First-principles data

initially bare Ru(10-10), after adsorbing 8.7 N per nm², 0.92 nm² cell by rev-vdW-DF2//r2SCAN+rVV10 (remark: r2SCAN+rVV10 missed its lab check on level shifts; r2SCAN+rVV10's magnetism here may be an artefact) -> E_vac − E_F 5.98 eV, work function change upon surface modification 0.97 eV
transition-state structure for O diffusing into ScSi(010) (Sc termination), axes c < a < b, 1.7 O atoms/nm², between its most stable site on the surface and that up to 2.15 Å deep by rev-vdW-DF2 (remark: run without spin, though it may be magnetic) -> vertical position of O above the clean surface's outermost atoms -1.27 Å, distance from the oxygen atom to its nearest silicon neighbor 1.73 Å, distance from the oxygen atom to its nearest scandium neighbor 1.94 Å, partial charge on O from Bader analysis -1.47 e
amorphous indium gallium zinc oxide with an atomic ratio of In:Ga:Zn = 1:3:6, O atom (bonded to 1 Ga and 3 Zn; 2.92 Å from the defect) at an O vacancy (charge 0; the missing O was bonded to 2 Ga and 1 Zn; nearest metals Ga at 1.5 Å, Ga at 1.6 Å, Zn at 2.4 Å, Ga at 3.3 Å and Zn at 3.5 Å) by r²SCAN (remark: not checked against measurements; a learned potential made the glass; with the core hole its sign may differ) -> O 1s binding energy shift in the initial-state approximation, relative to the O mean in the pristine film 0.61 eV, change in the atom's initial-state O 1s binding energy on introducing the defect 0.22 eV
α-quartz SiO2(10-10) with 7.6 vicinal silanols per nm², after adsorbing 3.1 HF per nm², lateral cell area of 1.31 nm² by HSE06//r2SCAN+rVV10 -> valence band maximum of the slab's upper half relative to vacuum -8.84 eV, LUMO level of the upper half of the slab relative to vacuum -1.10 eV
near-interfacial V_O defect with one H atom added, a-La2O3 on a-SiO2, distance from interface 1 into the amorphous La2O3: 6.1 Å by HISS (remark: one site in one model; a nearby site is lower; a lower state of another sort isn't counted; a lower structure may be missing; the passivant doesn't stay bonded at the defect; its depth differs with its charge; not checked against measurements) -> hydrogen binding energy (positive when bound, relative to the free atom) for a charge-conserving reaction at q = +2 2.66 eV, H binding energy with E_F at the valence band edge of a-La2O3 (free-atom reference, positive = bound) 6.53 eV, binding energy of H relative to a free H atom (positive if bound), Fermi level at midgap of amorphous La2O3 3.85 eV
amorphous In-Zn oxide (In:Zn = 1:5), O atom (of those within 4 Å) whose 1s level changes most at an O vacancy (charge 0) by r2SCAN with a full core hole (remark: such values missed their lab check; a learned potential made the glass; some sites may ionize in a larger cell; some sites include a lasting rearrangement of the glass) -> ⟨ΔE_centroid⟩ (O K-edge XAS, same atom with defect minus without, mean over 24 sites) -0.05 eV, shift in the center of gravity of the O K-edge absorption spectrum relative to the same atom in the defect-free structure, lowest value among 24 sites -0.54 eV, highest value over 24 sites of the oxygen K-edge X-ray absorption centroid shift, referenced to the same atom without the defect 0.34 eV, variability (1 SD) of the shift in the intensity-weighted mean energy of the O K-edge absorption across 24 sites 0.22 eV, shift in the centre of gravity of the O K-edge absorption with respect to the same atom in the absence of the defect, mean across the 9 sites with 1 In and 3 Zn bonded neighbours -0.05 eV, ΔE_centroid(O K-edge), defect minus pristine at the same atom, mean of 8 sites bonded to 4 Zn -0.04 eV
the reaction Ni(iPr-dad)2* → Ni(iPr-dad)* + iPr-dad* on Al/Ni-terminated NiAl(110) precovered with 4.9 C2H5 per nm², 1.64 nm² cell, iPr-dad: 1,4-diisopropyl-1,4-diazabutadiene by rev-vdW-DF2 (remark: a lower path may have been missed) -> d(Ni–N) at the transition state for the bond being cleaved 3.09 Å, transition-state imaginary-mode wavenumber with immobile slab atoms, sign dropped 40 cm-1, net atomic Bader charges summed over the adsorbate in the transition state 0.36 e, ZPE correction to E_a,fwd -0.06 eV
clean (110) surface of molybdenum, surface Mo atom (bonded to 10 Mo, and to C and Al of the adsorbate; 0.1 Å above the adsorbate-free surface's top heavy atom) beside intact adsorbed AlHMe2, coverage 0.89 × 10¹⁴ cm⁻² by r2SCAN on r2SCAN+rVV10 geometries (remark: partly dissociated, with a bond stretched by over 18%; at best metastable, as a reacted form is lower) -> Bader charge on Mo in the ground state 0.03 e, Bader atomic charge q(Mo) in the core-hole final state, hole charge counted -0.45 e
a free-standing (100) film of 7 cation layers cut from antipolar orthorhombic (Pbca) ZrO2, indexed on a 10.1 × 5.3 × 5.1 Å cell, bare by HSE06 on r2SCAN+rVV10 geometries (remark: not checked against measurements) -> abs. face-to-face vacuum-level offset 0.16 eV
amorphous indium gallium zinc oxide with an atomic ratio of In:Ga:Zn = 1:3:2, O atom (bonded to 2 In and 1 Ga; 2.89 Å from the defect) at an O vacancy holding one H (charge +1; as H on metal; the missing O was bonded to 2 In, 1 Ga and 1 Zn; nearest metals In at 2.0 Å, Zn at 2.1 Å, In at 2.4 Å, Ga at 3.0 Å and Ga at 3.3 Å) by LAK on r2SCAN geometries (remark: such values missed their lab check; a learned potential made the glass) -> C_Q(¹⁷O) 3.61 MHz
cubic cobalt disilicide (Fm-3m, cubic), niobium on the cobalt site by PBEsol on r2SCAN geometries (remark: not checked against measurements) -> defect formation energy of dissolved Nb, chemical potentials fixed by bulk Nb and bulk Co 2.90 eV
protonolysis reaction MoF5I(g) + HI(g) → MoF4I2(g) + HF(g) by PW6B95-D3(BJ)//ωB97X-D3(BJ) (remark: the same calculation in ωB97M-V missed its lab check on transition metals' reaction enthalpies) -> enthalpy of reaction at 298 K 4.1 kJ mol⁻¹
bare α-Al2O3(0001), reaction AlCl3* + PEt3(g) → AlCl3(PEt3)* at a top Al atom (originally bonded to 3 O), 1.37 nm² cell by RPBE//r2SCAN+rVV10 (remark: not checked against measurements; a state may be metastable) -> ΔE_rxn for the ligand-uptake step 2.01 eV
protonolysis reaction GeH4(g) + (CH3)3CNH2(g) → GeH3NHC(CH3)3(g) + H2(g) by ωB97X-D3(BJ) -> entropy of activation at 298 K and 1 bar (singlet pathway, from separated reactants) -144.8 J/(mol K), zero-point energy of the singlet transition state relative to the separated reactants -6.9 kJ mol⁻¹
SiI adsorbed on the Si-terminated HfSi(210) surface (b < c < a) by rev-vdW-DF2 (remark: some starts fell apart, so it may be short-lived) -> shortest Si_ads–Si_surf distance 2.38 Å, d(Si_ads–Hf_surf), shortest 2.70 Å, d(I_ads–Hf_surf), shortest 2.88 Å, silicon–iodine bond length in the adsorbate 2.70 Å
the aqueous cleavage of the Ga-O bond of GaF2(H2O)-OGa(OH)2(H2O) (a cluster model of Ga2O3) by acid hydrolysis with H3O⁺, 3 further explicit waters, etchant at 1 mol/L, hydrolysis by ωB97M-V/C-PCM//B3LYP-D4 (remark: this method missed its lab check; includes the metal's uptake of water; the metal may hold too few waters; forms with a further bridge, which can be much lower, were left out) -> relative Gibbs energy of the pre-reactive complex (25 °C, separated reactants as zero) -40.3 kJ mol⁻¹, ΔG(separated reactants → product complex) at 25 °C -33.3 kJ mol⁻¹